When a WTeS/MoSeTe heterobilayer is calculated with HSE06 with r2SCAN's spin-orbit shift, the calculated lower sheet's gap is 1.592 eV and the calculated upper sheet's gap is 1.649 eV. When a PtSeTe/WSe2 heterobilayer is calculated with HSE06 with r2SCAN's spin-orbit shift, the calculated lower sheet's gap is 1.720 eV and the calculated upper sheet's gap is 1.131 eV. We ran HSE06 with r2SCAN's spin-orbit shift on HfNI on MoSe2 and found that its calculated lower sheet's gap is 1.795 eV and its calculated upper sheet's gap is 1.367 eV. We ran HSE06 with r2SCAN's spin-orbit shift on Mo0.75W0.25Se2 on PtSeS and found that its calculated lower sheet's gap is 2.111 eV and its calculated upper sheet's gap is 1.776 eV. When a CdI2/Cu2WS4 heterobilayer is calculated with HSE06 with r2SCAN's spin-orbit shift, the calculated lower sheet's gap is 2.485 eV and the calculated upper sheet's gap is 3.116 eV. When GaSe on MoSeS is calculated with HSE06 with r2SCAN's spin-orbit shift, the calculated lower sheet's gap is 1.938 eV and the calculated upper sheet's gap is 2.983 eV. When MoSeS on WSeS is calculated with HSE06 with r2SCAN's spin-orbit shift, the calculated lower sheet's gap is 1.904 eV and the calculated upper sheet's gap is 1.938 eV. When a ZrSSe/WSi2N4 heterobilayer is calculated with HSE06 with r2SCAN's spin-orbit shift, the calculated lower sheet's gap is 2.730 eV and the calculated upper sheet's gap is 1.376 eV. We ran HSE06 with r2SCAN's spin-orbit shift on a MoSSe/MoSe2 heterobilayer and found that its calculated lower sheet's gap is 1.795 eV and its calculated upper sheet's gap is 1.938 eV. When a SnS/MoTeSe heterobilayer is calculated with HSE06 with r2SCAN's spin-orbit shift, the calculated lower sheet's gap is 1.592 eV and the calculated upper sheet's gap is 2.126 eV. We ran HSE06 with r2SCAN's spin-orbit shift on MoSeS on MoSSe and found that its calculated lower sheet's gap is 1.938 eV and its calculated upper sheet's gap is 1.938 eV. We ran HSE06 with r2SCAN's spin-orbit shift on a SnSe2/HfNCl heterobilayer and found that its calculated lower sheet's gap is 3.373 eV and its calculated upper sheet's gap is 1.452 eV. When a WSeS/WSe2 heterobilayer is calculated with HSE06 with r2SCAN's spin-orbit shift, the calculated lower sheet's gap is 1.720 eV and the calculated upper sheet's gap is 1.904 eV. We ran HSE06 with r2SCAN's spin-orbit shift on a SnSb2Te4/PtTe2 heterobilayer and found that its calculated lower sheet's gap is 0.646 eV and its calculated upper sheet's gap is 0.585 eV. We ran HSE06 with r2SCAN's spin-orbit shift on a SnSb2Te4/PtSTe heterobilayer and found that its calculated lower sheet's gap is 1.230 eV and its calculated upper sheet's gap is 0.585 eV. When a MoSi2N4/PbFI heterobilayer is calculated with HSE06 with r2SCAN's spin-orbit shift, the calculated lower sheet's gap is 2.774 eV and the calculated upper sheet's gap is 2.396 eV. We ran HSE06 with r2SCAN's spin-orbit shift on a SnS2/WSeTe heterobilayer (remark: unreliable, as it has next to no gap) and found that its calculated lower sheet's gap is 1.493 eV and its calculated upper sheet's gap is 2.457 eV. We ran HSE06 with r2SCAN's spin-orbit shift on a MoxW1−xS2 (x = 0.25)/MoSi2N4 heterobilayer and found that its calculated lower sheet's gap is 2.396 eV and its calculated upper sheet's gap is 2.048 eV. We ran HSE06 with r2SCAN's spin-orbit shift on a ZrS2/MoxW1−xSe2 (x = 0.5) heterobilayer and found that its calculated lower sheet's gap is 1.759 eV and its calculated upper sheet's gap is 1.981 eV. When a phosphorene/CdPSe3 heterobilayer is calculated with HSE06 with r2SCAN's spin-orbit shift, the calculated lower sheet's gap is 2.368 eV and the calculated upper sheet's gap is 1.554 eV. When PtS2 on HfSeS is calculated with HSE06 with r2SCAN's spin-orbit shift, the calculated lower sheet's gap is 1.411 eV and the calculated upper sheet's gap is 2.621 eV. When a MoxW1−xTe2 (x = 0.5)/PtTe2 heterobilayer is calculated with HSE06 with r2SCAN's spin-orbit shift, the calculated lower sheet's gap is 0.646 eV and the calculated upper sheet's gap is 1.286 eV. When a HfSSe/WTeSe heterobilayer is calculated with HSE06 with r2SCAN's spin-orbit shift, the calculated lower sheet's gap is 1.493 eV and the calculated upper sheet's gap is 1.411 eV. When a ZrSe2/PtSeTe heterobilayer is calculated with HSE06 with r2SCAN's spin-orbit shift (remark: unreliable, as it has next to no gap), the calculated lower sheet's gap is 1.131 eV and the calculated upper sheet's gap is 1.075 eV.